First-principles data

According to r2SCAN meta-GGA, the 48 In atoms in amorphous In-Ga-O with In:Ga = 2:1 (defect-free, quenched sample 6) (remark: not checked against measurements; a learned potential made the glass) has a mean initial-state 1s binding energy of the 20 In atoms bound to 5 O minus that of all In atoms of 0.02 eV and a mean initial-state 1s binding energy of the 26 In atoms bound to 6 O minus that of all In atoms of -0.02 eV.